FeO6RuSb2 [R3, No. 146] was studied in RPBE, where its magnetic moment per atom equals 0.38 μB/atom. A 2D sheet of Br6CrFe (biaxial in-plane strain ε = +1.6%) was studied in HSE06 hybrid DFT (remark: not the ground state), where its magnetic moment per atom equals 1.00 μB/atom. Within rVV10, ScVSe2Te2 [P-6m2] is found to have a magnetic moment per atom of 0.19 μB/atom. CsVMo2O8 [P-3m1] (at 2 GPa) was studied in PBE+U, where its magnetic moment per atom equals 0.17 μB/atom. Fe2NiPt [Pmmm, No. 47] was studied in DFT-LDA, where its magnetic moment per atom equals 1.56 μB/atom. Within DFT-LDA, Cl2S4Sc2V [I4/mmm, No. 139] is found to have a magnetic moment per atom of 0.11 μB/atom. Within WC, rhombohedral BiFeO3 (+3.6% biaxial strain parallel to (0001), zero out-of-plane strain) is found to have a magnetic moment per atom of 0.00 μB/atom. Measurements on BiFeO3 (perovskite) find a saturation moment per atom of 0.01 μB (in a saturating field, 5 K, weak ferromagnetism of canted antiferromagnet, epitaxial film, SQUID magnetometry). MnPtS4 [P2/m, No. 10] was studied in rev-vdW-DF2, where its magnetic moment per atom equals 0.47 μB/atom. Within optB86b-vdW+U, MnO4V2 [Fd-3m, No. 227] is found to have a magnetic moment per atom of 0.14 μB/atom. Experimentally, it has a saturation moment per atom of 0.3 μB (spinel). Within DFT (PBEsol), PbRuO3 [I4/mcm] is found to have a magnetic moment per atom of 0.25 μB/atom. Within HSE06 hybrid DFT, C-type Er2O7Si2 is found to have a magnetic moment per atom of 0.55 μB/atom. Within PBE+U, ordered Ba0.5Sr0.5Gd2O4 [Pmc2_1, No. 26] is found to have a magnetic moment per atom of 0.00 μB/atom. Within PBE+U, Ba4NaO12V3 [Im-3m, No. 229] is found to have a magnetic moment per atom of 0.00 μB/atom. GaMn [Pm-3m, No. 221] was studied in DFT (PBE), where its magnetic moment per atom equals 0.94 μB/atom. BiNiY [F-43m, No. 216] (lattice parameters set to YPdBi values) was studied in DFT (PBEsol), where its magnetic moment per atom equals 0.00 μB/atom. Within DFT (PBEsol), VNbO4 [Cmmm] is found to have a magnetic moment per atom of 0.30 μB/atom.